{"formula": "AlB3P4", "sg": "Imm2, No. 44", "xc": "revPBE+D3(BJ)", "atomic volume [A^3/atom]": 16}